VSe₂–ML MoSi₂N₄ interface
functional: r2SCAN+rVV10
Wad (unrelaxed): 0.306 J m-2
interfacial separation d_int: 3.38 Å
work function Φ of the contact: 5.23 eV
E_vac(with sheet) − E_vac(without sheet): -0.171 eV

BP(110) (F4̄3m) with a Ni₂Ge(001) (Pnma) overlayer
functional: r2SCAN+rVV10
remark: this method failed a lab check: work of separation
W_sep: 2.83 J m-2